Calculated properties

Calculations on trigonal Mg2SnZn3S3Se3 [No. 157] with DFT (PBE) (remark: doubtful: the cell and its end members may not have kept one structure) yield an energy of mixing ΔE_mix (reference states: MgZnSSe and SnZnSSe, both in space group P3m1) of 54.35 meV/atom.